Computed values

Q: What does LDA give for ordered InP0.5Sb0.5 (R3m, No. 160)?
A: The electronic density of states near the Fermi level (within about 0.4 eV) is 0.079 states/eV per atom.

Task: estimate the PBEsol result for a (010)-oriented ordered Hf0.5Ti0.5Ge surface (Amm2, No. 38) (7.6 Å film).
Answer: work function φ 3.91 eV

Q: What does MACE-MPA-0+D3(BJ) (machine-learned potential) give for a sheet of Hf2Zr2P4ICl3?
A: The ΔH_f is -1.03 eV/atom.

Task: estimate the r²SCAN result for a neutral O vacancy (V_O) (next to 1 Al) in MgAl2TiO6 (P-3m1, No. 164) (40-atom cell).
Answer: largest displacement magnitude among host-lattice atoms 0.117 Å